At the r2SCAN+rVV10 level, InGeSb (Pnma) shows a volume of 30 Å^3/atom. At the r²SCAN level, tetragonal MgCu$_{4}$O$_{3}$ (P-42c) shows a volume of 13 Å^3/atom. At the r²SCAN level, orthorhombic IrPt$_{2}$O$_{6}$ (Pbcn) shows a volume of 11 Å^3/atom. At the r2SCAN+rVV10 level, monoclinic Nb$_{2}$Zn$_{2}$Se$_{5}$ (P2$_{1}$/c) shows a volume of 22 Å^3/atom. According to r²SCAN, AlRhZrO5 (Pbam) has a volume of 10 Å^3/atom. At the r²SCAN level, monoclinic RuCa$_{3}$ (C2/m) shows a volume of 34 Å^3/atom. At the r²SCAN level, orthorhombic Gd$_{2}$Sr$_{2}$O$_{5}$ (Pbam) shows a volume of 16 Å^3/atom. According to r²SCAN, monoclinic Ga$_{2}$ScO$_{2}$ (P2$_{1}$/c) has a volume of 15 Å^3/atom.